{"compound": "amorphous gallium-zinc oxide (1:1 Ga:Zn)", "system": "O atom (neighbours Ga at 1.84 Å (which has 3 O), Ga at 1.87 Å (4 O), Zn at 2.09 Å (5 O); 2.57 Å from the defect) at an O vacancy (charge +1; the missing O was bonded to 2 Ga and 2 Zn; nearest metals Zn at 1.9 Å, Ga at 2.0 Å, Ga at 2.5 Å, Zn at 2.6 Å and Zn at 3.1 Å)", "method": "r2SCAN", "remark": "a learned potential made the glass; this form is never the stable one in HSE06", "spin-up minus spin-down s-electron count in the atomic PAW sphere [electrons]": 0.006, "p spin population ρ_p inside the atom's PAW sphere [electrons]": 0.039}
{"compound": "amorphous In-Zn oxide (In:Zn = 1:1)", "system": "O atom (neighbours Zn at 1.99 Å (which has 4 O), Zn at 2.07 Å (4 O), In at 2.18 Å (6 O), In at 2.26 Å (4 O); 2.71 Å from the defect) at an O vacancy (charge +1; the missing O was bonded to 2 In and 1 Zn; nearest metals In at 2.0 Å, Zn at 2.1 Å, In at 2.2 Å, In at 3.1 Å and In at 3.3 Å)", "method": "HSE06 on r2SCAN geometries", "remark": "a learned potential made the glass; it may ionize in a larger cell; this form is never the stable one in HSE06", "spin-up minus spin-down s-electron count in the atomic PAW sphere [electrons]": 0.006, "p spin population ρ_p inside the atom's PAW sphere [electrons]": 0.057}
{"compound": "InGaZnO4 (amorphous, low density, 5.53 g/cm³)", "system": "O atom (neighbours Ga at 1.82 Å (which has 4 O), Zn at 1.94 Å (4 O), Zn at 2.00 Å (4 O), Zn at 2.27 Å (4 O); 2.47 Å from the defect) at interstitial H (charge 0; as H on metal; nearest metals Zn at 1.8 Å, Zn at 1.8 Å, Zn at 2.5 Å, Zn at 2.6 Å and Ga at 2.8 Å)", "method": "r2SCAN", "remark": "a learned potential made the glass; the structure isn't a minimum in HSE06; this form is never the stable one in HSE06", "spin-up minus spin-down s-electron count in the atomic PAW sphere [electrons]": 0.004, "p spin population ρ_p inside the atom's PAW sphere [electrons]": 0.098}
{"compound": "amorphous gallium-zinc oxide (1:5 Ga:Zn)", "system": "Zn atom (neighbours O at 1.98, 2.01 and 2.02 Å; nearest metal Zn at 2.58 Å; 1.64 Å from the defect) with the most spin in its sphere at an O vacancy (charge +1; the missing O was bonded to 4 Zn; nearest metals Zn at 1.6 Å, Zn at 2.1 Å, Zn at 2.7 Å, Zn at 2.7 Å and Ga at 3.2 Å)", "method": "r2SCAN", "remark": "a learned potential made the glass; this form is never the stable one in HSE06", "spin-up minus spin-down s-electron count in the atomic PAW sphere [electrons]": 0.063, "p spin population ρ_p inside the atom's PAW sphere [electrons]": 0.051, "d contribution to the atomic spin moment inside the PAW sphere [electrons]": 0.016}
{"compound": "Ga2O3 (amorphous)", "system": "Ga atom (neighbours O at 1.90, 1.92, 1.93, 2.00, 2.00 and 2.21 Å; nearest metal Ga at 2.87 Å; 4.72 Å from the defect) at an O vacancy (charge +1; the missing O was bonded to 3 Ga; nearest metals Ga at 1.8 Å, Ga at 1.9 Å, Ga at 2.2 Å, Ga at 3.4 Å and Ga at 3.5 Å)", "method": "HSE06 on r2SCAN geometries", "remark": "a learned potential made the glass; this form is never the stable one in HSE06", "spin-up minus spin-down s-electron count in the atomic PAW sphere [electrons]": 0.002, "p spin population ρ_p inside the atom's PAW sphere [electrons]": 0.002, "d contribution to the atomic spin moment inside the PAW sphere [electrons]": 0.001}
{"compound": "amorphous gallium-zinc oxide (1:2 Ga:Zn)", "system": "Zn atom (neighbours O at 1.96, 1.98, 2.00 and 2.21 Å; nearest metal Ga at 2.88 Å; 2.46 Å from the defect) at an O vacancy (charge +1; the missing O was bonded to 2 Ga and 1 Zn; nearest metals Ga at 1.7 Å, Zn at 1.9 Å, Zn at 2.5 Å, Ga at 3.2 Å and Zn at 3.6 Å)", "method": "HSE06 on r2SCAN geometries", "remark": "a learned potential made the glass; this form is never the stable one in HSE06", "spin-up minus spin-down s-electron count in the atomic PAW sphere [electrons]": 0.003, "p spin population ρ_p inside the atom's PAW sphere [electrons]": 0.004, "d contribution to the atomic spin moment inside the PAW sphere [electrons]": 0.004}
{"compound": "amorphous In-Ga-Zn oxide (In:Ga:Zn = 1:3:2)", "system": "In atom (neighbours O at 2.08, 2.09, 2.16, 2.18 and 2.45 Å; nearest metal Ga at 3.08 Å; 5.64 Å from the defect) at an O vacancy (charge +1; the missing O was bonded to 1 In, 1 Ga and 1 Zn; nearest metals In at 2.3 Å, Zn at 2.3 Å, Ga at 2.6 Å, Zn at 3.2 Å and Ga at 3.6 Å)", "method": "r2SCAN", "remark": "a learned potential made the glass; it may ionize in a larger cell; this form is never the stable one in HSE06", "spin-up minus spin-down s-electron count in the atomic PAW sphere [electrons]": 0.005, "p spin population ρ_p inside the atom's PAW sphere [electrons]": 0.000, "d contribution to the atomic spin moment inside the PAW sphere [electrons]": 0.000}
{"compound": "amorphous indium-gallium oxide (3:1 In:Ga)", "system": "In atom (neighbours O at 2.07, 2.13, 2.15, 2.21, 2.27 and 2.43 Å; nearest metal Ga at 2.94 Å; 4.46 Å from the defect) at an O vacancy holding one H (charge 0; as H on metal; the missing O was bonded to 2 In and 1 Ga; nearest metals In at 2.0 Å, In at 2.1 Å, In at 3.4 Å, In at 3.5 Å and In at 3.7 Å)", "method": "LAK on r2SCAN geometries", "remark": "a learned potential made the glass; this form is never the stable one in HSE06", "spin-up minus spin-down s-electron count in the atomic PAW sphere [electrons]": 0.001, "p spin population ρ_p inside the atom's PAW sphere [electrons]": 0.000, "d contribution to the atomic spin moment inside the PAW sphere [electrons]": 0.001}
{"compound": "amorphous gallium-zinc oxide (5:1 Ga:Zn)", "system": "H atom (neighbours Ga at 1.61 Å (which has 3 O), Zn at 1.85 Å (4 O); nearest O at 2.41 and 2.73 Å) at an O vacancy holding one H (charge 0; as H on metal; the missing O was bonded to 2 Ga and 1 Zn; nearest metals Ga at 1.6 Å, Ga at 1.8 Å, Zn at 2.2 Å, Ga at 2.9 Å and Ga at 3.1 Å)", "method": "LAK on r2SCAN geometries", "remark": "a learned potential made the glass; it may ionize in a larger cell; this form is never the stable one in HSE06", "spin-up minus spin-down s-electron count in the atomic PAW sphere [electrons]": 0.052}
{"compound": "In-Ga-Zn oxide (amorphous, 1:2:1 metal atomic ratio)", "system": "O atom (neighbours Ga at 1.86 Å (which has 3 O), Ga at 1.97 Å (5 O), In at 2.13 Å (5 O); 2.78 Å from the defect) at an O vacancy (charge +1; the missing O was bonded to 2 Ga and 1 Zn; nearest metals Zn at 1.8 Å, Ga at 1.8 Å, Ga at 2.9 Å, Ga at 3.2 Å and Ga at 3.2 Å)", "method": "LAK on r2SCAN geometries", "remark": "a learned potential made the glass; this form is never the stable one in HSE06", "spin-up minus spin-down s-electron count in the atomic PAW sphere [electrons]": 0.004, "p spin population ρ_p inside the atom's PAW sphere [electrons]": 0.043}
{"compound": "amorphous In-Ga-Zn oxide (In:Ga:Zn = 5:1:6)", "system": "In atom (neighbours O at 2.09, 2.12 and 2.13 Å; nearest metal Zn at 2.94 Å; 2.29 Å from the defect) with the most spin in its sphere at an O vacancy holding one H (charge 0; as H on metal; the missing O was bonded to 2 In and 2 Zn; nearest metals Zn at 1.9 Å, Zn at 2.1 Å, In at 2.1 Å, In at 2.3 Å and In at 3.7 Å)", "method": "LAK on r2SCAN geometries", "remark": "a learned potential made the glass; this form is never the stable one in HSE06", "spin-up minus spin-down s-electron count in the atomic PAW sphere [electrons]": 0.065, "p spin population ρ_p inside the atom's PAW sphere [electrons]": 0.066, "d contribution to the atomic spin moment inside the PAW sphere [electrons]": 0.001}
{"compound": "amorphous gallium-zinc oxide (2:1 Ga:Zn)", "system": "Ga atom (neighbours O at 1.86, 1.86, 1.95 and 1.98 Å; nearest metal Ga at 2.81 Å; 1.9 Å from the defect) at an O vacancy (charge +1; the missing O was bonded to 3 Ga; nearest metals Ga at 1.8 Å, Ga at 1.9 Å, Ga at 2.7 Å, Ga at 3.4 Å and Zn at 3.4 Å)", "method": "HSE06 on r2SCAN geometries", "remark": "a learned potential made the glass; this form is never the stable one in HSE06", "spin-up minus spin-down s-electron count in the atomic PAW sphere [electrons]": 0.057, "p spin population ρ_p inside the atom's PAW sphere [electrons]": 0.050, "d contribution to the atomic spin moment inside the PAW sphere [electrons]": 0.013}
{"compound": "In-Ga-Zn oxide (amorphous, 1:3:6 metal atomic ratio)", "system": "In atom (neighbours O at 2.05, 2.12, 2.15, 2.25 and 2.27 Å; nearest metal Zn at 3.01 Å; 2.6 Å from the defect) at an O vacancy (charge +1; the missing O was bonded to 3 In and 1 Zn; nearest metals In at 2.3 Å, Zn at 2.5 Å, In at 2.5 Å, In at 2.6 Å and In at 3.0 Å)", "method": "r2SCAN", "remark": "a learned potential made the glass; it may ionize in a larger cell; this form is never the stable one in HSE06", "spin-up minus spin-down s-electron count in the atomic PAW sphere [electrons]": 0.012, "p spin population ρ_p inside the atom's PAW sphere [electrons]": 0.004, "d contribution to the atomic spin moment inside the PAW sphere [electrons]": 0.001}
{"compound": "In-Ga-Zn oxide (amorphous, 3:1:2 metal atomic ratio)", "system": "In atom (neighbours O at 2.07, 2.14, 2.28 and 2.29 Å; nearest metal In at 2.98 Å; 1.96 Å from the defect) with the most spin in its sphere at an O vacancy (charge +1; the missing O was bonded to 3 In and 1 Ga; nearest metals In at 2.0 Å, In at 2.2 Å, In at 2.3 Å, Ga at 2.9 Å and Zn at 3.2 Å)", "method": "HSE06 on r2SCAN geometries", "remark": "a learned potential made the glass; this form is never the stable one in HSE06", "spin-up minus spin-down s-electron count in the atomic PAW sphere [electrons]": 0.097, "p spin population ρ_p inside the atom's PAW sphere [electrons]": 0.063, "d contribution to the atomic spin moment inside the PAW sphere [electrons]": 0.006}
{"compound": "amorphous In-Ga oxide (In:Ga = 1:2)", "system": "In atom (neighbours O at 2.08, 2.10, 2.11, 2.11 and 2.32 Å; nearest metal Ga at 3.02 Å; 2.17 Å from the defect) at an O vacancy (charge +1; the missing O was bonded to 4 In; nearest metals In at 2.2 Å, In at 2.3 Å, In at 2.3 Å, Ga at 3.3 Å and Ga at 3.6 Å)", "method": "HSE06 on r2SCAN geometries", "remark": "a learned potential made the glass; it may ionize in a larger cell; this form is never the stable one in HSE06", "spin-up minus spin-down s-electron count in the atomic PAW sphere [electrons]": 0.014, "p spin population ρ_p inside the atom's PAW sphere [electrons]": 0.003, "d contribution to the atomic spin moment inside the PAW sphere [electrons]": 0.001}
{"compound": "In-Ga-Zn oxide (amorphous, 1:1:2 metal atomic ratio)", "system": "O atom (neighbours Ga at 1.86 Å (which has 4 O), Zn at 1.96 Å (4 O), In at 2.15 Å (3 O); 4.35 Å from the defect) at an O vacancy holding one H (charge 0; as H on metal; the missing O was bonded to 1 In, 1 Ga and 2 Zn; nearest metals Ga at 1.8 Å, Zn at 2.3 Å, In at 2.5 Å, Zn at 2.5 Å and Ga at 3.4 Å)", "method": "r2SCAN", "remark": "a learned potential made the glass; this form is never the stable one in HSE06", "spin-up minus spin-down s-electron count in the atomic PAW sphere [electrons]": 0.005, "p spin population ρ_p inside the atom's PAW sphere [electrons]": 0.060}